Computed values

When RbZn₂InBr₆ [C2/c, no. 15] is calculated with r²SCAN+rVV10, the nearest neighbours (Zn–Br) is 2.38 Å, the nearest neighbours (In–Br) is 3.05 Å and the nearest neighbours (Rb–Br) is 3.41 Å.
When TiCu₆Zn₅ [Cmmm, no. 65] is calculated with r2SCAN, the nearest neighbours (Cu–Zn) is 2.48 Å and the nearest neighbours (Ti–Cu) is 2.56 Å.
When ErMnSn2 [Pbam] is calculated with r2SCAN, the nearest neighbours (Mn–Sn) is 2.74 Å and the nearest neighbours (Er–Sn) is 3.01 Å.
We ran r²SCAN+U on Ru-1212 (Sr₂EuCu₂RuO₈) [P4/mmm, no. 123] and found that its nearest neighbours (Cu–O) is 1.93 Å, its nearest neighbours (Ru–O) is 1.93 Å, its nearest neighbours (Eu–O) is 2.44 Å and its nearest neighbours (Sr–O) is 2.74 Å.
We ran r²SCAN+rVV10 on C₁₂H₈Br₂MnN₄ [Pnnm, no. 58] and found that its nearest neighbours (C–H) is 1.08 Å, its nearest neighbours (C–N) is 1.16 Å, its nearest neighbours (C–C) is 1.38 Å, its nearest neighbours (Mn–N) is 2.25 Å and its nearest neighbours (Mn–Br) is 2.68 Å.
We ran r2SCAN on Hf₃GeN₂ [P6₃/mmc, no. 194] and found that its nearest neighbours (Hf–N) is 2.24 Å and its nearest neighbours (Hf–Ge) is 2.81 Å.
When C₁₄H₁₂BrNO [P1̄, no. 2] is calculated with r²SCAN+rVV10, the nearest neighbours (H–N) is 1.01 Å, the nearest neighbours (C–H) is 1.08 Å, the nearest neighbours (C–O) is 1.23 Å, the nearest neighbours (C–N) is 1.36 Å, the nearest neighbours (C–C) is 1.38 Å and the nearest neighbours (C–Br) is 1.90 Å.
We ran r2SCAN on Mg₂PdPt [Cmmm, no. 65] and found that its nearest neighbours (Mg–Pd) is 2.73 Å and its nearest neighbours (Mg–Pt) is 2.73 Å.